Simulation summary

At the rev-vdW-DF2 level, neutral interstitial sulfur (S(i)) in ordered PtS0.5Se1.5 (P3m1) (24-atom cell) shows a density of states within about 0.4 eV of the Fermi level of 0.254 states/eV per atom.

At the MS0 level, LaYSc6 (P-6m2) shows a density of states within about 0.4 eV of the Fermi level of 1.578 states/eV per atom.

At the AM05 level, neutral interstitial tin (Sn(i)) in Au3In4Sn2 (P-3m1) (36-atom cell) shows a density of states within about 0.4 eV of the Fermi level of 0.360 states/eV per atom.

At the r2SCAN+SOC level, B2 RuSi shows a density of states within about 0.4 eV of the Fermi level of 0.138 states/eV per atom.

At the hybrid DFT (HSE06) level, TiNb4Ge3 (I4/mcm) shows a density of states within about 0.4 eV of the Fermi level of 0.482 states/eV per atom.

According to DFT (r2SCAN), ScHfZr2N4 (P2/m) has a density of states within about 0.4 eV of the Fermi level of 0.275 states/eV per atom.

According to BLYP, indium-site mercury (Hg(In)) (site 1 of 5) in ordered BaIn3.5Al0.5 (C222) (1 in 21) has a density of states within about 0.4 eV of the Fermi level of 0.312 states/eV per atom.

According to OFR2, platinum-site nickel (Ni(Pt)) (9-fold site) in HfPtAl (P-62c) (1 in 12) has a density of states within about 0.4 eV of the Fermi level of 0.393 states/eV per atom.

At the DFT-PBEsol level, cobalt-site manganese (Mn(Co)) (next to 9 Co and 3 Ir) in IrCo5 (P-62m) (1 in 30) (remark: doubtful) shows a density of states within about 0.4 eV of the Fermi level of 1.210 states/eV per atom, a spin polarisation near the Fermi level of -10.70 %, a net spin moment of the cell of 43.27 μB and a largest spin moment on one atom of 2.129 μB.

According to DFT (LDA), Co3NiSi8 (C2/m) has a density of states within about 0.4 eV of the Fermi level of 0.281 states/eV per atom.

At the hybrid DFT (HSE06) level, antimony-site silicon (Si(Sb)) in V6GeSb (Pm-3) (1 in 4) shows a density of states within about 0.4 eV of the Fermi level of 0.715 states/eV per atom.

According to DFT (r2SCAN), P substituting for C (next to 3 Ti and 3 W) in Zr2WTi2C5 (R3m) (1 in 20) has a density of states within about 0.4 eV of the Fermi level of 0.188 states/eV per atom.

At the hybrid DFT (HSE06) level, a neutral tantalum vacancy (V(Ta)) (site 2 of 2) in Ta2WSe2Te4 (P3m1) (36-atom cell) (remark: doubtful: the cells may differ in a second way, such as a distortion that only some of them made, so their differences needn't come from the stated change) shows a density of states within about 0.4 eV of the Fermi level of 0.296 states/eV per atom.

According to hybrid DFT (HSE06), nickel-site silver (Ag(Ni)) in Ru3NiAl4 (Pmmm) (1 in 4) has a density of states within about 0.4 eV of the Fermi level of 0.227 states/eV per atom.

According to DFT (r2SCAN), strontium-site yttrium (Y(Sr)) in SrPtAs (I4_1md) (1 in 10) has a density of states within about 0.4 eV of the Fermi level of 0.365 states/eV per atom.

At the DFT (r2SCAN) level, a neutral cobalt vacancy (V(Co)) (site 1 of 2) in MgCo6Zn6 (Immm) (26-atom cell) shows a density of states within about 0.4 eV of the Fermi level of 0.506 states/eV per atom, a spin polarisation near the Fermi level of -31.75 %, a net spin moment of the cell of 16.08 μB and a largest spin moment on one atom of 1.803 μB.